First-principles data

## BaNd2MnO5 [I4/mcm], temperature: 300
HSE06 hybrid DFT results
remark: without scattering by spins
lattice thermal conductivity in its best direction at 300 K by the Boltzmann equation in HSE06: 1.83 W/(m K)
mean lattice thermal conductivity with one isotope of each element at 300 K by the Boltzmann equation in HSE06: 1.82 W/(m K)
lattice thermal conductivity along a at 300 K by the Boltzmann equation in HSE06: 1.81 W/(m K)
lattice thermal conductivity along b at 300 K by the Boltzmann equation in HSE06: 1.81 W/(m K)
lattice thermal conductivity along c at 300 K by the Boltzmann equation in HSE06: 1.83 W/(m K)

## BeCr2Si3 [P3112]
r2SCAN meta-GGA results
net moment: 0.26 μB per atom

## Bi2Tl [P6/mmm]
DFT (PBEsol) results
net moment: 0.00 μB per atom

## Ca2CdBi2 [Pnma]
HSE06 hybrid DFT results
calculated least direct gap: 0.55 eV

## Nb3ScO6(0001) surface [P6322]
r2SCAN meta-GGA results
remark: may be polar
surface energy: 2.19 J/m²

## SnRu3W5Ti [P4/nmm]
r2SCAN meta-GGA results
volume: 15.5 Å³ per atom

## ordered WGe0.25Si1.75 [P4mm]
r2SCAN meta-GGA results
volume: 13.6 Å³ per atom

## Bi7Te [Pnnm], spin-restricted
r2SCAN+rVV10 results
energy of formation: -0.03 eV per atom

## CoFe3Ge4 [R3]
r2SCAN meta-GGA results
net moment: 0.00 μB per atom

## AlB4P4N [R3m]
r2SCAN meta-GGA results
density: 2.98 g/cm³
energy above competing phases: 80 meV/atom
cohesive energy: 5.30 eV/atom

## PdMgCa7 [F-43m]
r2SCAN meta-GGA results
ratio of the second-greatest to the greatest of the three principal plasma energies: 1
share of sunlight that a flat surface absorbs: 26 %
transmittance of daylight through a film 10 nm thick: 59 %
plasmonic quality −ε1/ε2 at 633 nm: 1.73
reflectance at 633 nm: 75 %
contrast of the reflectance between polarisations at 633 nm: 0 points

## Mo3ZnTe4 [P-1]
r2SCANh results
energy of formation: -0.33 eV per atom